Relaxed structures from a DFT study of K on Al's site in AlN (P63mc)

They can include metastable forms and reference structures, such as a clean host or a free molecule. Learned potentials proposed many of the starting structures, and made any amorphous part.

A periodic cell (Al79KN80), relaxed in HSE06:
160
Lattice="-12.4285 0 0 6.2142 -5.3817 9.9579 -1.5536 13.4542 0" pbc="T T T"
Al -12.434 1.803 0.007
Al -9.312 1.79 0.012
Al -4.656 4.495 0.003
Al -12.428 7.17 0.006
Al -9.325 7.175 0.005
Al -6.211 7.182 0.004
Al -3.106 7.182 0.001
Al -7.774 9.885 0.005
Al -1.541 9.875 0.017
Al -6.213 12.56 0.003
Al -3.108 12.566 0.014
Al -10.872 9.852 0.106
Al -12.439 12.574 0.107
Al -9.307 12.57 0.07
N -4.649 -0.896 1.904
N -1.556 -0.896 1.906
N -9.325 1.797 1.912
N -6.206 1.797 1.891
N -3.103 1.785 1.887
N -0.005 1.809 1.903
N -10.877 4.488 1.898
N -7.776 4.48 1.883
N -4.656 4.493 1.915
N -1.549 4.485 1.88
N -9.325 7.172 1.895
N -6.213 7.178 1.915
N -3.11 7.18 1.902
N -0.007 7.171 1.895
N -7.778 9.874 1.902
N -4.656 9.876 1.886
N -1.545 9.872 1.906
N -10.935 -0.856 1.986
N -7.713 -0.861 1.971
N -10.878 9.796 1.986
Al -10.874 11.664 2.373
Al -10.886 0.921 2.525
Al -7.76 0.913 2.508
Al -4.659 0.897 2.482
Al -1.549 0.897 2.49
Al -9.327 3.59 2.488
Al -6.225 3.582 2.454
Al -3.089 3.576 2.455
Al -0.002 3.596 2.49
Al -10.882 6.281 2.489
Al -7.782 6.268 2.458
Al -4.654 6.288 2.501
Al -1.553 6.272 2.478
Al -9.312 8.956 2.521
Al -6.215 8.994 2.46
Al -3.106 8.982 2.483
Al -0.014 8.951 2.53
Al -7.753 11.669 2.511
Al -4.658 11.665 2.494
Al -1.569 11.662 2.529
N -6.241 3.57 4.345
N -3.079 3.567 4.344
N -7.797 6.266 4.347
N -6.216 9.006 4.347
N -9.326 -1.794 4.35
N -6.207 -1.787 4.405
N -3.105 -1.786 4.395
N -0.008 -1.796 4.415
N -7.777 0.909 4.402
N -4.659 0.901 4.388
N -1.545 0.893 4.389
N 1.552 0.917 4.415
N -9.325 3.595 4.392
N 0.001 3.591 4.392
N -4.672 6.274 4.444
N -1.544 6.263 4.358
N 1.545 6.279 4.383
N -9.311 8.964 4.412
N -3.114 8.993 4.361
N -0.019 8.959 4.418
Al -4.657 4.424 4.844
Al -6.266 7.212 4.85
Al -7.786 -0.901 4.948
Al -4.658 -0.895 4.982
Al -1.55 -0.898 4.989
Al 1.563 -0.898 4.958
Al -9.323 1.803 4.985
Al -6.221 1.782 4.967
Al -3.097 1.782 4.966
Al -0.002 1.8 4.988
Al -7.769 4.486 4.956
Al -1.553 4.49 4.97
Al 1.55 4.49 4.977
Al -9.338 7.172 4.972
Al -3.059 7.208 4.988
Al -0.011 7.168 4.995
Al -7.769 9.881 4.979
Al -4.657 9.871 4.972
Al -1.564 9.867 5.006
Al 1.546 9.878 4.957
N -4.655 4.002 6.708
N -6.62 7.421 6.715
N -2.854 7.329 6.785
N -3.105 -3.589 6.88
N 3.102 -3.578 6.87
N -6.244 -3.543 6.878
N 0.027 -3.531 6.897
N -7.786 -0.899 6.865
N -4.656 -0.903 6.882
N -1.546 -0.899 6.89
N 1.563 -0.874 6.873
N -6.235 1.734 6.87
N -3.083 1.744 6.871
N 0 1.802 6.89
N 3.109 1.807 6.886
N -7.748 4.495 6.875
N -1.554 4.489 6.88
N 1.56 4.485 6.883
N -9.365 7.183 6.872
N 0.045 7.172 6.885
K -4.818 6.181 7.44
Al -6.231 -1.762 7.461
Al -3.099 -1.793 7.469
Al 0.021 -1.77 7.472
Al 3.097 -1.794 7.459
Al -7.794 0.871 7.464
Al -4.655 0.881 7.467
Al -1.532 0.878 7.477
Al 1.557 0.907 7.466
Al -6.287 3.481 7.496
Al -3.021 3.503 7.495
Al 0.005 3.595 7.473
Al 3.103 3.589 7.471
Al -7.884 6.268 7.501
Al -1.529 6.316 7.469
Al 1.542 6.276 7.481
Al -3.063 8.986 7.471
Al -0.002 8.971 7.456
Al 3.091 8.984 7.459
Al -6.243 9.089 7.502
N -4.661 -4.484 9.379
N -1.551 -4.479 9.381
N 1.557 -4.485 9.363
N 4.664 -4.483 9.363
N -6.214 -1.787 9.361
N -3.109 -1.796 9.368
N 0.008 -1.78 9.378
N 3.105 -1.79 9.367
N -4.66 0.899 9.365
N -1.551 0.902 9.377
N 1.555 0.907 9.371
N 4.658 0.901 9.364
N -6.205 3.591 9.369
N -3.113 3.592 9.372
N -0.001 3.595 9.375
N 3.119 3.598 9.369
N -7.758 6.288 9.374
N -1.55 6.286 9.379
N 1.562 6.282 9.374
N -4.665 6.278 9.842
Al 0.004 -3.587 9.949
Al 3.105 -3.59 9.946
Al -1.556 -0.9 9.948
Al 4.661 -0.896 9.948
Al -4.66 -0.898 9.956
Al 1.559 4.493 9.955

A periodic cell (Al79KN80, charge -1, net moment 1 μB), relaxed in HSE06:
160
Lattice="-12.4285 0 0 6.2142 -5.3817 9.9579 -1.5536 13.4542 0" pbc="T T T"
Al -12.432 1.799 0.006
Al -9.309 1.782 0.012
Al -4.653 4.489 0.003
Al -6.207 7.174 0.007
Al -3.104 7.175 0.003
Al -1.532 9.863 0.009
Al -6.21 12.554 0.003
Al -3.105 12.56 0.013
Al -10.868 9.831 0.093
Al -12.448 12.572 0.126
Al -9.289 12.569 0.093
N -4.643 -0.896 1.906
N -1.556 -0.897 1.907
N -9.321 1.791 1.912
N -6.199 1.801 1.893
N -3.102 1.786 1.889
N -0.004 1.806 1.903
N -10.874 4.48 1.898
N -7.769 4.471 1.884
N -4.652 4.491 1.903
N -1.55 4.477 1.88
N -9.32 7.161 1.894
N -6.208 7.173 1.915
N -3.108 7.175 1.902
N -0.006 7.16 1.892
N -7.774 9.872 1.901
N -4.654 9.874 1.887
N -1.544 9.87 1.904
N -10.947 -0.851 1.999
N -7.692 -0.852 1.986
N -10.875 9.775 1.988
Al -10.869 11.656 2.315
Al -10.885 0.922 2.532
Al -7.75 0.919 2.521
Al -4.656 0.899 2.493
Al -1.551 0.898 2.496
Al -9.321 3.586 2.492
Al -6.211 3.586 2.476
Al -3.096 3.579 2.476
Al -0.003 3.594 2.494
Al -10.879 6.276 2.485
Al -7.778 6.26 2.458
Al -4.65 6.276 2.515
Al -1.551 6.265 2.477
Al -9.308 8.946 2.516
Al -0.012 8.942 2.524
Al -6.212 8.988 2.459
Al -3.104 8.976 2.48
Al -7.743 11.665 2.517
Al -4.656 11.663 2.496
Al -1.573 11.656 2.534
N -9.322 -1.797 4.333
N -7.796 6.261 4.344
N -6.215 9.005 4.346
N -6.201 -1.789 4.409
N -3.103 -1.787 4.398
N -0.009 -1.799 4.417
N -7.769 0.914 4.409
N -4.656 0.902 4.396
N -1.546 0.893 4.393
N 1.555 0.917 4.418
N -9.323 3.592 4.393
N -6.235 3.577 4.354
N -3.079 3.572 4.352
N 0.003 3.587 4.394
N -4.668 6.281 4.436
N -1.539 6.257 4.353
N 1.547 6.274 4.383
N -9.306 8.958 4.411
N -3.111 8.994 4.357
N -0.018 8.953 4.416
Al -6.259 7.202 4.847
Al -7.785 -0.901 4.942
Al 1.57 -0.903 4.948
Al 1.548 9.877 4.944
Al -4.655 -0.891 4.989
Al -1.549 -0.896 4.995
Al -9.318 1.803 4.992
Al -6.211 1.798 4.996
Al -3.1 1.797 4.993
Al -0.002 1.798 4.994
Al -4.654 4.426 4.979
Al -7.76 4.481 4.967
Al -1.558 4.484 4.981
Al 1.552 4.485 4.982
Al -9.334 7.166 4.972
Al -3.06 7.199 4.982
Al -0.011 7.162 4.996
Al -7.767 9.878 4.978
Al -4.655 9.866 4.97
Al -1.561 9.861 5.004
N -6.649 7.431 6.699
N -4.655 4.123 6.76
N -2.807 7.349 6.766
N -3.104 -3.596 6.881
N 3.104 -3.584 6.862
N -6.25 -3.536 6.878
N 0.039 -3.527 6.895
N -7.79 -0.903 6.862
N -4.653 -0.904 6.887
N -1.54 -0.907 6.893
N 1.569 -0.877 6.866
N -6.248 1.721 6.889
N -3.062 1.728 6.888
N 0.006 1.793 6.892
N 3.108 1.801 6.889
N -7.754 4.485 6.88
N -1.548 4.479 6.885
N 1.562 4.474 6.887
N -9.364 7.177 6.874
N 0.056 7.164 6.887
Al -6.232 -1.756 7.459
Al -3.096 -1.794 7.47
Al 0.028 -1.769 7.47
Al 3.1 -1.8 7.453
Al -7.789 0.872 7.467
Al -4.652 0.896 7.463
Al -1.532 0.877 7.483
Al 1.56 0.902 7.465
Al -6.197 3.517 7.46
Al -3.106 3.537 7.459
Al -0.003 3.587 7.475
Al 3.116 3.581 7.473
Al -7.878 6.253 7.493
Al -1.524 6.3 7.462
Al 1.548 6.265 7.48
K -4.812 6.356 7.528
Al -3.045 8.991 7.465
Al 0.002 8.963 7.452
Al 3.091 8.978 7.456
Al -6.255 9.092 7.494
N -4.659 -4.494 9.375
N -1.547 -4.486 9.378
N 1.56 -4.491 9.362
N 4.666 -4.488 9.362
N -6.213 -1.793 9.361
N -3.106 -1.805 9.369
N 0.012 -1.787 9.373
N 3.106 -1.798 9.361
N -4.657 0.891 9.368
N -1.542 0.89 9.384
N 1.558 0.9 9.369
N 4.654 0.889 9.37
N -6.206 3.581 9.373
N -3.106 3.581 9.376
N 0.003 3.587 9.38
N 3.12 3.591 9.373
N -7.753 6.284 9.373
N -1.548 6.281 9.379
N 1.566 6.276 9.376
Al 3.107 -3.593 9.95
N -4.658 6.276 9.944
Al 0.01 -3.589 9.953
Al -4.658 -0.9 9.955
Al -1.549 -0.908 9.952
Al 4.659 -0.903 9.95
Al -6.214 1.787 9.953
Al -3.105 1.791 9.954
Al -1.564 4.49 9.955
Al 1.561 4.485 9.955
